Computed values

formula; space group; method; V/N [A^3/atom]
Ca₃Pd₁₅Bi₂; P6̄m2; r²SCAN; 17
MnFeSn₄; P4/m; r²SCAN; 20
NaNd₂Co₂Si₂; I4/mmm; r2SCAN+rVV10; 22
YTi₂O₅F; Pnma; HSE06; 11
V₂Cd₂C; P3̄m1; r²SCAN; 15
LiIn₂AlSb₂Te₂; P4̄m2; r2SCAN+rVV10; 32
Ti2NH; I41/amd; r²SCAN; 9
Na2LiPd2; I4/mmm; r²SCAN; 19
CoNi₃Si₈; I4/mmm; r²SCAN; 13
Ge4Se3S; P-1; r2SCAN+rVV10; 23
Rb2Mg3Mo6O16; P63/mmc; r²SCAN; 13
Ta3Nb2S2; I4/mmm; r²SCAN; 17